Simulation summary

[HSE06 on r²SCAN+rVV10 geometries] layered hexagonal (held flat) GaN with La on 4.17% of the cation sites, stress-free, one quasi-random Ga46La2N48 cell (remark: this method missed its lab check): calculated band gap (counting any defect levels) = 2.54 eV
[DFT-LDA] Sc-doped m-ZrO₂ (P21/c), 6.25 cat% Sc, with 1.56% compensating O vacancies, +1% biaxial strain relative to the polar phase's (001) plane, lowest-energy orientation for this phase, one Zr₃₀Sc₂O₆₃ SQS cell (remark: not checked against measurements): calculated band gap (counting any defect levels) = 3.42 eV
[HSE06 on r²SCAN+rVV10 geometries] 5-layer stack of WS2 in AbA BcB CaC BcB CbC stacking, sites labeled bottom to top, uppercase for anions and lowercase for cations (remark: not checked against measurements): calculated band gap = 1.66 eV
[HSE06 on r²SCAN+rVV10 geometries] monoclinic HfO₂ (P21/c) alloyed with Si at 6.25% of the metal sites, +2% biaxial strain relative to the polar phase's (001) plane, lowest-energy orientation for this phase, one Hf₃₀Si₂O₆₄ SQS cell (remark: not checked against measurements): calculated band gap (counting any defect levels) = 5.89 eV